arsenic defect in Ga30In6N36 / HSE06 momentum matrix elements and transition energies / coefficient of radiative electron capture 3.00 10⁻¹³ cm³/s
arsenic defect in Ga32In4N36 / HSE06 momentum matrix elements and transition energies / coefficient of radiative electron capture 5.05 10⁻¹³ cm³/s